crystal	symmetry	system	experiment	method	result
CuPt-ordered AlGaAs2	-	+1.5% axial strain in the [0001] direction	-	GGA-PBE	mean atomic volume 23.9 A^3/atom
SnVSe3S	-	2D sheet, under an in-plane biaxial strain of +0.8%	-	RPBE	WF 5.29 eV
MgZnO2	Cm	-	-	r2SCAN meta-GGA	formation energy -2.30 eV/atom
YAlN2	R-3m	-	-	GGA-PBEsol	elastic modulus C13 97.36 GPa; elastic modulus C33 419.3 GPa; elastic modulus C44 107.8 GPa; Poisson's ratio (Hill) 0.282; polycrystalline longitudinal sound velocity 7.930 km/s; v_t (polycrystal) 4.367 km/s
LaRh2B2C	I4/mmm	-	-	WC	average DOS within approximately ±0.2 eV of the Fermi level 0.379 states/eV per atom
Ga3AlP2As2	R3m	-	-	GGA-PBE	formation energy -0.41 eV/atom
NiFe9	P-6m2	-	Fe0.9Ni0.1 (alloy, Im-3m): ordered moment = 2.41 μB (polycrystal, for Fe, 298 K, disordered, neutron scattering)	GGA-PBEsol	average DOS within approximately ±0.2 eV of the Fermi level 1.275 states/eV per atom; spin polarization ratio near the Fermi energy -1.16 %; largest atomic spin magnetic moment 0.964 Bohr magnetons
WGeSi2O8	Pmmm	-	-	optB86b-vdW	average DOS within approximately ±0.4 eV of the Fermi level 0.222 states/eV per atom